DFT results

Task: estimate the r²SCAN result for Ni3Pt4 (21-31) [R3, No. 146].
Answer: surface energy per unit area 1.73 J m-2

Task: estimate the r²SCAN result for Ca3Sc2O6 (10-10) [R-3c, No. 167].
Answer: surface energy per unit area 1.17 J m-2